Computed values

## rhombohedral gallium(II) sulfide (#166)
DFT (r2SCAN) results
electron DOS mass: 0.65 m0
hole DOS mass: 0.95 m0
average hole effective mass (r2SCAN): 0.49 m0
minimum CB to CB+1 separation ΔE_min around the CBM: 0.65 eV
m*_e along the lightest axis: 0.40 m0
largest principal value of the conduction-band effective mass tensor: 0.40 m0

## tetragonal CuAu₆In₂ (#136), (110) facet
DFT (r2SCAN) results
workfunction: 4.67 eV

## triclinic Co₅Te₄O₁₁Cl₄ (#2)
r²SCAN+U+rVV10 results
calculated E_g^dir: 3.10 eV

## monoclinic Pb₅Te₇ (#12)
r²SCAN+rVV10 results
mean atomic volume: 34.7 Å³ per atom

## CuMg15Si8O32 (C2/m)
r²SCAN0 results
density ρ: 3.76 g cm⁻³
energy relative to competing phases: 54 meV atom⁻¹

## triclinic RhTe₇Se₃₂ (#1), (100) facet
r²SCAN+rVV10 results
surface energy: 0.15 J m-2

## tetragonal SrV₄O₉ (#85)
r²SCAN+rVV10 results
maximum atomic magnetic moment μ_max: 0.67 Bohr magnetons
magnetization: 0.00 T
energy by which FM order is favored over the best competing order: -7 meV per magnetic atom

## KHf2N3 (Cmcm)
hybrid DFT (HSE06) results
calculated E_g^dir: 1.74 eV
calculated band gap with SOC: 1.71 eV

## CaGa2 (P63/mmc)
DFT (r2SCAN) results
mean atomic volume: 21.0 Å³ per atom

## Sr16YCo7Nb8O48 (Fm-3m)
r²SCAN+U results
rigidity modulus: 110 GPa
Young's modulus: 274 GPa

## tetragonal Ca₄ZnO₅ (#79)
hybrid DFT (HSE06) results
calculated E_g^dir: 4.94 eV

## Mo8O15 (Pmm2)
r²SCAN+U results
remark: the magnetic order is undecided
total magnetic moment per atom: 0.70 Bohr magnetons per atom